Computed values

gaseous IrO2I2, name: diiododioxoiridium / CCSD(T)//ωB97X-D3(BJ) (remark: not checked against measurements; a large triples correction) / ionisation energy (vertical) 8.60 eV
SiH₂OC(CH₃)(CHC(CH₃)(O))(a) fragmentation to acac(a) + SiH₂(a) on (111)-oriented CoSi₂ with a terminating layer of Si, acac: acetylacetonate / optB88-vdW//rev-vdW-DF2 (remark: not checked against measurements) / reaction energy E_rxn, non-interacting separate adsorbates 0.21 eV
hydroxylated (1̄11) surface of monoclinic ZrO₂ with 4.5 bridging OH groups per nm², band of the O-H stretch of OH bonded to two Zr (one mode per cell) at the reacting site before the step O-H* + SiMe3(NMe2) → O-SiMe3* + HNMe2, supercell cross-section 1.3 nm² / r²SCAN+rVV10 (remark: not checked against measurements) / surface-normal component of the infrared intensity per cell 9.3 km/mol
4H-SiC in P6₃mc, no. 186, point defect Hᵢ, 4H structure, charge state -1, defect density 1e20 cm^-3, orientationally averaged, electron-phonon scattering not included / HSE06 (partly with r²SCAN force constants) + T-matrix and Boltzmann transport (remark: the same calculation in r2SCAN missed its lab check on dopants that give free carriers; the defect's scattering is probably a little low) / κ_lat at 300 K with boundary scattering (L = 20 nm) 27.5 W/mK / κ_lat at 300 K with boundary scattering (L = 100 nm) 64.7 W/mK / κ_lat at 300 K with boundary scattering (L = 1000 nm) 138 W/mK
dissociative attachment process e + SnClBr₂ → Cl + SnBr₂⁻ in the gas phase / CCSD(T)//ωB97X-D3(BJ) (remark: not checked against measurements) / thermochemical onset at 0 K 0.15 eV
amorphous Ga-Zn oxide (Ga:Zn = 1:1), Zn atom (bonded to 4 O; 3.74 Å from the defect) at interstitial H (charge -1; as H on metal; nearest metals Zn at 1.7 Å, Zn at 1.9 Å, Zn at 2.3 Å, Zn at 2.8 Å and Zn at 3.0 Å) / HSE06 on r²SCAN geometries (remark: such values missed their lab check; a learned potential made the glass; usually not the lowest form at this charge; includes a lasting rearrangement of the glass; the sign means little, as η is near 1) / C_Q(⁶⁷Zn) -21.8 MHz
the gas-phase reaction HfCp2(OtBu)2 → HfCp2(OH)(OtBu) + Me2C=CH2 / ωB97M(2)//PBE0-D3(BJ) (remark: not checked against measurements) / heat of reaction at 298 K (ΔH, negative if exothermic) 73.8 kJ mol⁻¹
wz-CoO(0001) with 5.7 bridging OH nm⁻², as a model of the native oxide on cobalt, HfCl4 adsorbed on a full inhibitor layer of acetic acid (bound by AcOH + OH* → C2H3O2* + H2O; 5.7 per nm²), less one molecule per cell,, simulation cell cross-section 1.40 nm² / r²SCAN+rVV10 (remark: not checked against measurements; includes a rearrangement of the surface) / adsorption energy of the intact molecule, negative when bound -2.15 eV
rearranged form of fluorinated wurtzite ZnO(10-10), with F, after replacing 2.2 O per nm² by 2 F each, reaction O(surface) + 2 HF(g) → 2 F(surface) + H2O(g), 1.34 nm² cell / RPBE//r²SCAN+rVV10 (remark: not checked against measurements; a rebuilt layer, which a real surface needn't reach) / mean reaction energy between zero coverage and this coverage -0.83 eV / coverage-averaged reaction energy, 1.5 nm⁻² → this coverage -0.51 eV
bare Cu(100), ordered monolayer of the carboxylic acid C3H6O2 (R-COOH → RCOO* + ½ H2, R = ethyl), 4.51 molecules per nm², 2 per cell / optB88-vdW on rev-vdW-DF2 geometries (remark: not checked against measurements) / energy change per molecule on reaction of the gas with the uncoated surface (negative if energy is released) -1.24 eV
Pd₃As in I4̄, no. 82, r2SCAN lattice parameters and atomic positions / PBEsol + Boltzmann transport with a constant mean free path (remark: not checked against measurements) / transverse orbital magnetoresistance ratio averaged over three axes for field times mean free path of 100 T nm 3.1 % / transverse orbital magnetoresistance ratio averaged over three axes for field times mean free path of 1000 T nm 88 % / orbital LMR at B × MFP = 100 T nm (mean of three axes) 1.1 % / orbital LMR at B × MFP = 1000 T nm (mean of three axes) 26 %
the gas-phase dissociative electron attachment e⁻ + AlH2(OSiMe3) → AlH(OSiMe3) + H⁻ / B2GP-PLYP-D3(BJ)//ωB97X-D3(BJ) (remark: not checked against measurements) / thermochemical onset at 0 K 2.99 eV
MgO in Fm-3m, P on O's site, net spin 1 μB at charge +4 and 0 μB at charge +3 / DD-r²SCAN (remark: it has rearranged away from the named sites; one charge is never the lowest (negative U); an unsure charge correction; such values missed their lab check) / luminescence band width at 0 K for capture of an electron by the defect with charge +4 0.74 eV / emission FWHM at 0 K for hole capture in charge state +3 0.69 eV
clean m-HfO₂(001), Cl atom (bonded to Mo, and to Hf of the surface) of intact adsorbed MoO2Cl2, surface coverage 0.95 nm⁻² / r²SCAN on r²SCAN+rVV10 geometries (remark: the surface is metastable, as it has a lower form; partly dissociated, with a bond stretched by over 18%; at best metastable, as a reacted form is lower; a bond of the surface opens) / Cl Bader charge (ground state) -0.61 e / Bader charge on Cl in the core-hole state, including the charge of the hole 0.06 e / Bader electron gain ΔN of the adsorbate in response to core ionization (overestimates the transferred charge) 0.23
Σ9 (771)/(5̄5̄7) asymmetrical [11̄0] tilt grain boundary in fcc silver / r²SCAN + Landauer transport (remark: this method missed its lab check; a lower structure may exist) / RA 0.208 fΩ m² / average reflection probability R for electrons incident from the (771) grain 17.4 % / average reflection probability R for electrons incident from the (5̄5̄7) grain 13.7 % / ballistic Landauer conductance per unit area 0.7470 ×10¹⁵ S/m²
SiCl₂F₂ adsorbed on the Si-terminated Mo₃Si(110) surface / optB88-vdW//rev-vdW-DF2 (remark: the same calculation in rev-vdW-DF2 missed its lab check) / energy of adsorption (negative = exothermic) -0.44 eV / E_form using HF, SiH₄, HCl and H₂ gases as references -4.73 eV
the aqueous cleavage of the Si-O bond of SiH(OH)2-OSiH3 (a cluster model of hydrogen silsesquioxane) by water, 3 further explicit waters, in pure water, associative path / r²SCAN-D4/SMD//B3LYP-D4 (remark: this method missed its lab check; the change with temperature is unreliable) / base-10 logarithm of the per-bond Eyring rate (s⁻¹) in neat water at 80 °C 1.2 / base-10 logarithm of the per-bond Eyring rate (s⁻¹) in neat water at 160 °C 1.7
(Sr, Zr)-codoped w-AlN with Sr on 25% and Zr on 25% of cation sites, fully relaxed Al₂₄Sr₁₂Zr₁₂N₄₈ supercell, one special quasi-random structure / PBEsol / static dielectric constant in the c-plane, strain-clamped 13.50 / low-frequency dielectric constant for E ∥ c, clamped cell 17.08
low-density amorphous InGaZnO₄ (4.75 g/cm³), O atom (bonded to 2 In and 1 Ga; 3.57 Å from the defect) at an O vacancy (charge 0; the missing O was bonded to 1 In, 1 Ga and 1 Zn; nearest metals In at 1.7 Å, Ga at 1.7 Å, Zn at 2.4 Å, Ga at 3.0 Å and Zn at 3.7 Å) / LAK on r²SCAN geometries (remark: such values missed their lab check; a learned potential made the glass) / C_Q(¹⁷O) 5.35 MHz
gas-phase reaction Pb(NMe2)3 → Pb(NMe2)2 + NMe2 / r²SCAN-D4//PBE0-D3(BJ) (remark: not checked against measurements) / ΔH_diss(298 K) of the bond 75.6 kJ mol⁻¹
layered hexagonal (held flat) AlN with La on 8.33% of the cation sites, with the dopants filling adjacent basal planes in turn, stress-free, Al44La4N48 cell / r2SCAN (remark: not checked against measurements) / cell parameter a 3.371 Å / c-axis lattice constant 4.364 Å
bond scission of adsorbed NH₂NH that gives NH₂N* and H* on rhodium (111) / RPBE//rev-vdW-DF2 / forward activation barrier from the adsorbed reactant 1.24 eV
zinc-blende InP in F-43m, interstitial P, charge 0, spin 1/2, about Cs symmetry, nucleus: P with 4 In at 2.53 to 2.56 Å, 4.93 Å from the atom with the most spin, mean of 2 alike / PBEsol on HSE06 geometries / site spin magnetisation (Voronoi-cell integration) 0.031 electrons
additional lithium atom in the amorphous Sc₂O₃ matrix, Fermi level in the centre of the gap / DD-PBE0 on r²SCAN geometries (remark: not checked against measurements; a learned potential made the glass) / most stable charge state 1 e